| Crystal | Space group | Case | Functional | Remark | Fermi contact term of the ¹¹⁹Sn hyperfine interaction [MHz] | Anisotropic part (A∥ − a)/2 of the ¹¹⁹Sn hyperfine interaction [MHz] |
|---|---|---|---|---|---|---|
| rutile SnO₂ | P4₂/mnm | vacancy on the tin sublattice, charge -2, spin 1, about Ci symmetry, nucleus: Sn with 6 O at 1.96 to 2.10 Å, 3.83 Å from the atom with the most spin, mean of 2 alike | PBEsol on HSE06 geometries | this charge is never the stable one; the isotropic part lacks core polarization | 29.4 | -0.17 |
| InGaZnO₄ | P2/m | tin on the gallium site complexed with a vacancy on the zinc sublattice, Ga and Zn ordered in rows, charge 0, spin 1/2, about C1 symmetry, nucleus: Sn with 5 O at 1.95 to 2.05 Å, part of the defect, 4.84 Å from the atom with the most spin | DFT-HSE06 | this charge is never the stable one; the isotropic part lacks core polarization | 5.09 | -0.29 |
| diamond cubic Si | Fd-3m | Sn on Si's site next to Zn on Si's site, charge -1, spin 1/2, about C3v symmetry, nucleus: Sn with 3 Si at 2.53 to 2.54 Å and 1 Zn at 2.66 Å, part of the defect and with the most spin | r2SCAN on HSE06 geometries | the isotropic part lacks core polarization | -1320 | -298 |
| alpha-quartz SiO₂ | P3₂21 | tin on the silicon site complexed with a fluorine interstitial, charge 0, spin 1/2, about C1 symmetry, nucleus: Sn with 4 O at 1.90 to 2.07 Å and 1 F at 2.02 Å, part of the defect, 2.07 Å from the atom with the most spin | DD-PBE0 on HSE06 geometries | HSE06, which gave the structure, may spread the hole too far; the isotropic part lacks core polarization | 209 | 12.2 |